{"formula": "Fe4SbAs3S4", "sg": "P1", "xc": "PBEsol", "energy of mixing from FeSbS and FeAsS in the P21/c structure [meV/atom]": 20.28}
{"formula": "monoclinic Fe2SbAsS2", "sg": "P2_1, no. 4", "xc": "r²SCAN", "remark": "doubtful: it includes the strain energy of another functional's geometry", "energy of mixing from FeSbS and FeAsS in the P21/c structure [meV/atom]": 27.25}